compound & case & theory & remark & result \\
\hline
wet-etch step in which H3PO4 in water breaks the In-N bond of the InN cluster model InCl2(H2O)-NHIn(OH)2(H2O) & explicit solvation by 3 extra H2O, etchant conc. 1 M, alternate mechanism to the lowest found, via initial addition of the new ligand to the metal & r²SCAN-D4/SMD//B3LYP-D4 & this method missed its lab check; the metal has fewer neighbors than in many solids, so may react far more easily than its film; the metal may hold too few waters; ωB97M-V's barriers on metals are below measured ones; forms with a further bridge, which can be much lower, were left out & Gibbs free energy barrier at 25 °C (largest rise from the reactants or any preceding minimum) 72.3 kJ/mol \\
water attack on cluster-modeled MoO3 (MoO2(OH)-OMoO2OH) with Mo-O bond rupture in aqueous solution & +2 explicit H2O, pure H2O, hydrolysis & PBE0-D3(BJ)/SMD//B3LYP-D4 & this method missed its lab check; the metal has fewer neighbors than in many solids, so may react far more easily than its film; the metal may hold too few waters; ωB97M-V's barriers on metals are below measured ones; forms with a further bridge, which can be much lower, were left out & Gibbs free energy barrier at 25 °C (largest rise from the reactants or any preceding minimum) 39.5 kJ/mol; log₁₀(k_TST/s⁻¹) per bond (pure H₂O, 25 °C) 5.9 \\
aqueous cleavage of the Si-Si bond of SiH(OSiH3)(SiH3)-SiH3 (a cluster model of silicon's native oxide) by water (helped by NH3) & 3 additional explicit water molecules, 1 M etchant, associative mechanism & ωB97M-V/C-PCM//B3LYP-D4 & this method missed its lab check & Gibbs free energy barrier at 25 °C (largest rise from the reactants or any preceding minimum) 60.8 kJ/mol; per-bond log10 TST rate (rate in s⁻¹) for 1 M etchant at T = 25 °C 2.1 \\
Ge–O bond breaking by H3PO4(aq) in the oxide of SiGe modeled as a Ge(OH)2F-OSiH3 cluster & 3 additional explicit water molecules, 1 M etchant, associative mechanism & r²SCAN-D4/SMD//B3LYP-D4 & this method missed its lab check & Gibbs free energy barrier at 25 °C (largest rise from the reactants or any preceding minimum) 56.6 kJ/mol; per-bond log10 TST rate (rate in s⁻¹) for 1 M etchant at T = 25 °C 2.9 \\
OH⁻/N(CH3)4⁺ etching of the Si-H bond of the SiH(GeH3)2-H cluster (model for SiGe) in water & associative route in 1 M pre-associated etchant with 3 extra explicit solvent waters & LC-ωPBE-D3(BJ)/SMD//B3LYP-D4 & this method missed its lab check; rough, as its top isn't a saddle & Gibbs free energy barrier at 25 °C (largest rise from the reactants or any preceding minimum) 69.0 kJ/mol; log10 of the reaction rate per bond in 1/s from the Eyring equation at 25 °C with the preassociated etchant complex at 1 M 0.7 \\
SiH(OH)2-GeH3 + OH⁻ + N(CH3)4⁺ reaction (aqueous, Si-Ge cleavage, SiGe cluster model) & associative route in 1 M pre-associated etchant with 3 extra explicit solvent waters & LC-ωPBE-D3(BJ)/SMD//B3LYP-D4 & this method missed its lab check; ωB97M-V's barriers for Ge and SiGe are far above those from measured etch rates & Gibbs free energy barrier at 25 °C (largest rise from the reactants or any preceding minimum) 45.1 kJ/mol; log10 of the reaction rate per bond in 1/s from the Eyring equation at 25 °C with the preassociated etchant complex at 1 M 4.9 \\
wet-etch step in which HF in water breaks the Si-O bond of the SiO2 cluster model Si(OH)3-OSi(OH)3 & no further explicit waters, etchant at 1 mol/L, associative path & ωB97M-V/SMD//B3LYP-D4 & this method missed its lab check & Gibbs free energy barrier at 25 °C (largest rise from the reactants or any preceding minimum) 93.6 kJ/mol; per-bond log10 TST rate (rate in s⁻¹) for 1 M etchant at T = 25 °C -3.6; base-10 logarithm of the second-order rate constant per bond in L/(mol·s) from the Eyring equation at 25 °C and infinite dilution -3.6 \\
rupture of the Hf–N linkage of HfF3-NH2, a molecular model of the oxidised hafnium nitride surface, by the F⁻ anion in aqueous medium & 3 additional explicit water molecules, 1 M etchant, pathway in which the metal first binds the incoming group & ωB97M-V/C-PCM//B3LYP-D4 & this method missed its lab check; the metal has fewer neighbors than in many solids, so may react far more easily than its film; the metal may hold too few waters; ωB97M-V's barriers on metals are below measured ones & Gibbs free energy barrier at 25 °C (largest rise from the reactants or any preceding minimum) 50.1 kJ/mol; per-bond log10 TST rate (rate in s⁻¹) for 1 M etchant at T = 25 °C 4.0 \\
aqueous reaction Si(NHSiH3)F2-NHSiH3 + H2PO4⁻ (Si–N scission, SiN_x cluster model) & 3 additional explicit water molecules, 1 M etchant, associative mechanism & LC-ωPBE-D3(BJ)/SMD//B3LYP-D4 & this method missed its lab check; ωB97M-V's Si-N barriers are far below those from measured etch rates & Gibbs free energy barrier at 25 °C (largest rise from the reactants or any preceding minimum) 38.5 kJ/mol; per-bond log10 TST rate (rate in s⁻¹) for 1 M etchant at T = 25 °C 6.0 \\
Si–H bond cleavage in the silicon cluster model Si(SiH3)3-H by OH⁻ in aqueous solution & 1 further explicit water, 1 mol/L etchant, associative path other than the lowest one found & DLPNO-CCSD(T)/CBS//B3LYP-D4 plus ωB97M-V/SMD solvation & this method missed its lab check; with so few waters the barrier may be far off & Gibbs free energy barrier at 25 °C (largest rise from the reactants or any preceding minimum) 66.8 kJ/mol \\
the aqueous cleavage of the Si-Cl bond of Si(SiH3)3-Cl (a cluster model of silicon after a halogen's etch) by water & 1 further explicit water, in pure water, direct path with no adduct & LC-ωPBE-D3(BJ)/SMD//B3LYP-D4 & this method missed its lab check; rough, as its top isn't a saddle; a lower path may exist & Gibbs free energy barrier at 25 °C (largest rise from the reactants or any preceding minimum) 89.8 kJ/mol; log₁₀(k_TST/s⁻¹) per bond (pure H₂O, 25 °C) -2.9 \\
the aqueous oxidation of the Si-Si bond of SiH(OH)-SiH2 in the ring SiH(OH)(SiH2)3 (a cluster model of amorphous silicon) by H2O2 & 3 further explicit waters, etchant at 1 mol/L, multistep oxidation & LC-ωPBE-D3(BJ)/SMD//B3LYP-D4 & this method missed its lab check & Gibbs free energy barrier at 25 °C (largest rise from the reactants or any preceding minimum) 94.4 kJ/mol; per-bond log10 TST rate (rate in s⁻¹) for 1 M etchant at T = 25 °C -3.7 \\
Si-H bond cleavage in SiF3-H by HF in the presence of H3O⁺ in water & 3 additional explicit water molecules, 1 M preassociated etchant, alternative associative pathway, not the lowest path found & LC-ωPBE-D3(BJ)/SMD//B3LYP-D4 & this method missed its lab check & Gibbs free energy barrier at 25 °C (largest rise from the reactants or any preceding minimum) 79.9 kJ/mol \\
aqueous cleavage of the Si-O bond of Si(OH)3-OB(OH)3⁻ (a cluster model of borosilicate glass) by water (helped by NH3) & associative alternative to the lowest reaction path identified, at 1 M etchant with 3 more explicit waters & ωB97M-V/SMD//B3LYP-D4 & this method missed its lab check & Gibbs free energy barrier at 25 °C (largest rise from the reactants or any preceding minimum) 65.9 kJ/mol \\
aqueous-phase oxidation of SiHF-Si at its Si-Si bond (edge site, H-passivated Si10 cluster, (100) model) by H2O2 with HCl & concerted oxidation pathway, 3 extra explicit waters, 1 mol L⁻¹ pre-associated etchant & ωB97M-V/C-PCM//B3LYP-D4 & this method missed its lab check & Gibbs free energy barrier at 25 °C (largest rise from the reactants or any preceding minimum) 94.9 kJ/mol; log10 of the reaction rate per bond in 1/s from the Eyring equation at 25 °C with the preassociated etchant complex at 1 M -3.8 \\
aqueous cleavage of the Si-Si bond of SiH(OSiH3)(SiH3)-SiH3 (a cluster model of silicon's native oxide) by HF2⁻ with NH4⁺ & associative route in 1 M pre-associated etchant with 3 extra explicit solvent waters & PBE0-D3(BJ)/SMD//B3LYP-D4 & this method missed its lab check; B3LYP-D4 and ωB97M-V disagree, so the saddle may be misplaced & Gibbs free energy barrier at 25 °C (largest rise from the reactants or any preceding minimum) 86.5 kJ/mol; log10 of the reaction rate per bond in 1/s from the Eyring equation at 25 °C with the preassociated etchant complex at 1 M -2.4 \\
aqueous cleavage of the Si-O bond of SiH2(SiH3)-OH (a cluster model of silicon) by acid hydrolysis with H3O⁺ & 3 additional explicit water molecules, 1 M etchant, associative mechanism & ωB97M-V/SMD//B3LYP-D4 & this method missed its lab check; probably too high, as the hydronium must stay beside the bond & Gibbs free energy barrier at 25 °C (largest rise from the reactants or any preceding minimum) 48.7 kJ/mol; per-bond log10 TST rate (rate in s⁻¹) for 1 M etchant at T = 25 °C 4.3; base-10 logarithm of the second-order rate constant per bond in L/(mol·s) from the Eyring equation at 25 °C and infinite dilution 4.3 \\
aqueous oxidation of the Si-H bond of SiH3-H by peracetic acid with HF & concerted oxidation pathway, 3 extra explicit waters, 1 mol L⁻¹ pre-associated etchant & r²SCAN-D4/SMD//B3LYP-D4 & this method missed its lab check & Gibbs free energy barrier at 25 °C (largest rise from the reactants or any preceding minimum) 84.9 kJ/mol; log10 of the reaction rate per bond in 1/s from the Eyring equation at 25 °C with the preassociated etchant complex at 1 M -2.1 \\
aqueous cleavage of the Si-H bond of Si-H on the dimer of a nine-atom cage cut from Si(100) and capped with H (a cluster model of silicon) by NH2O⁻ & associative alternative to the lowest reaction path identified, at 1 M etchant with 3 more explicit waters & LC-ωPBE-D3(BJ)/SMD//B3LYP-D4 & this method missed its lab check & Gibbs free energy barrier at 25 °C (largest rise from the reactants or any preceding minimum) 88.6 kJ/mol \\
reaction SiF3-SiH2F + HF2⁻ (Si-Si cleavage, aqueous, Si cluster model) & associative alternative to the lowest reaction path identified, at 1 M etchant with 3 more explicit waters & LC-ωPBE-D3(BJ)/SMD//B3LYP-D4 & this method missed its lab check & Gibbs free energy barrier at 25 °C (largest rise from the reactants or any preceding minimum) 81.2 kJ/mol \\
the aqueous cleavage of the Si-Si bond of Si(OH)3-Si(OH)3 (a cluster model of silicon) by HF & 3 further explicit waters, etchant at 1 mol/L, associative path & ωB97M-V/C-PCM//B3LYP-D4 & this method missed its lab check & Gibbs free energy barrier at 25 °C (largest rise from the reactants or any preceding minimum) 83.9 kJ/mol; per-bond log10 TST rate (rate in s⁻¹) for 1 M etchant at T = 25 °C -1.9 \\
F⁻-induced rupture of the Si–Si bond in the model SiGe cluster Si(OH)3-Si(SiH3)2GeH3 in water & 3 additional explicit water molecules, 1 M etchant, associative mechanism & r²SCAN-D4/SMD//B3LYP-D4 & this method missed its lab check & Gibbs free energy barrier at 25 °C (largest rise from the reactants or any preceding minimum) 36.7 kJ/mol; per-bond log10 TST rate (rate in s⁻¹) for 1 M etchant at T = 25 °C 6.4 \\
the aqueous cleavage of the Si-O bond of SiF-O at a corner of the cube Si8O12, whose other corners bear H (a cluster model of SiO2) by HF with H3O⁺ & 3 further explicit waters, etchant at 1 mol/L, its parts already together, associative path & ωB97M-V/C-PCM//B3LYP-D4 & this method missed its lab check & Gibbs free energy barrier at 25 °C (largest rise from the reactants or any preceding minimum) 89.0 kJ/mol; log10 of the reaction rate per bond in 1/s from the Eyring equation at 25 °C with the preassociated etchant complex at 1 M -2.8 \\
the aqueous cleavage of the Si-O bond of SiH(GeH3)2-OH (a cluster model of SiGe) by acid hydrolysis with H3O⁺ & 3 further explicit waters, etchant at 1 mol/L, associative path & PBE0-D3(BJ)/SMD//B3LYP-D4 & this method missed its lab check; probably too high, as the hydronium must stay beside the bond & Gibbs free energy barrier at 25 °C (largest rise from the reactants or any preceding minimum) 55.8 kJ/mol; per-bond log10 TST rate (rate in s⁻¹) for 1 M etchant at T = 25 °C 3.0 \\
the aqueous cleavage of the Ge-Si bond of Ge(SiH3)(OH)2-SiH3 (a cluster model of SiGe) by HF & 4 further explicit waters, etchant at 1 mol/L, direct path with no adduct & LC-ωPBE-D3(BJ)/SMD//B3LYP-D4 & this method missed its lab check; ωB97M-V's barriers for Ge and SiGe are far above those from measured etch rates & Gibbs free energy barrier at 25 °C (largest rise from the reactants or any preceding minimum) 162.8 kJ/mol; per-bond log10 TST rate (rate in s⁻¹) for 1 M etchant at T = 25 °C -15.7 \\
NH3-facilitated reaction of water with Si(SiH3)2F-SiH3 (a silicon cluster model) that breaks the Si–Si bond in aqueous solution & associative alternative to the lowest reaction path identified, at 1 M etchant with 3 more explicit waters & LC-ωPBE-D3(BJ)/SMD//B3LYP-D4 & this method missed its lab check & Gibbs free energy barrier at 25 °C (largest rise from the reactants or any preceding minimum) 70.3 kJ/mol \\
W-O scission by HO2⁻(aq) (no O-O scission in the anion, WO3 modeled as the cluster WO2(OH)-OWO2OH) & 3 additional explicit water molecules, 1 M etchant, pathway in which the metal first binds the incoming group & LC-ωPBE-D3(BJ)/SMD//B3LYP-D4 & this method missed its lab check; the metal has fewer neighbors than in many solids, so may react far more easily than its film; the metal may hold too few waters; ωB97M-V's barriers on metals are below measured ones; forms with a further bridge, which can be much lower, were left out & Gibbs free energy barrier at 25 °C (largest rise from the reactants or any preceding minimum) 47.1 kJ/mol; per-bond log10 TST rate (rate in s⁻¹) for 1 M etchant at T = 25 °C 4.5 \\
the aqueous cleavage of the Si-O bond of SiF3-OZr(OH)3 (a cluster model of a silicate of Zr) by OH⁻ & 3 further explicit waters, etchant at 1 mol/L, associative path & ωB97M-V/C-PCM//B3LYP-D4 & this method missed its lab check; the metal has fewer neighbors than in many solids, so may react far more easily than its film; the metal may hold too few waters; forms with a further bridge, which can be much lower, were left out & Gibbs free energy barrier at 25 °C (largest rise from the reactants or any preceding minimum) 46.0 kJ/mol; per-bond log10 TST rate (rate in s⁻¹) for 1 M etchant at T = 25 °C 4.7 \\
the aqueous oxidation of the Si-H bond of Si(GeH3)3-H (a cluster model of SiGe) by ClO⁻ & 3 further explicit waters, etchant at 1 mol/L, an alternative to the lowest path found, one-step oxidation & r²SCAN-D4/SMD//B3LYP-D4 & this method missed its lab check; only the oxidant's O transfer was searched, and its Cl transfer may be much faster & Gibbs free energy barrier at 25 °C (largest rise from the reactants or any preceding minimum) 49.5 kJ/mol \\
Ge-Ge bond oxidation of Ge(GeH3)2(OH)-GeH3 (germanium cluster model) by H2O2 with NH3 in aqueous solution & multi-step oxidation pathway, 3 extra explicit waters, 1 mol L⁻¹ pre-associated etchant & LC-ωPBE-D3(BJ)/SMD//B3LYP-D4 & this method missed its lab check; ωB97M-V's barriers for Ge and SiGe are far above those from measured etch rates & Gibbs free energy barrier at 25 °C (largest rise from the reactants or any preceding minimum) 129.0 kJ/mol; log10 of the reaction rate per bond in 1/s from the Eyring equation at 25 °C with the preassociated etchant complex at 1 M -9.8 \\
Si–N bond cleavage in the silicon nitride cluster model Si(OH)F2-NHSiH3 by two HF molecules in aqueous solution & associative route in 1 M pre-associated etchant with 3 extra explicit solvent waters & ωB97M-V/SMD//B3LYP-D4 & this method missed its lab check; ωB97M-V's Si-N barriers are far below those from measured etch rates & Gibbs free energy barrier at 25 °C (largest rise from the reactants or any preceding minimum) 39.0 kJ/mol; log10 of the reaction rate per bond in 1/s from the Eyring equation at 25 °C with the preassociated etchant complex at 1 M 6.0 \\
aqueous cleavage of the Si-H bond of Si(CH3)3-H (a cluster model of hydrogen-rich SiC or SiCO) by F⁻ & associative alternative to the lowest reaction path identified, at 1 M etchant with 3 more explicit waters & PBE0-D3(BJ)/SMD//B3LYP-D4 & this method missed its lab check & Gibbs free energy barrier at 25 °C (largest rise from the reactants or any preceding minimum) 112.7 kJ/mol \\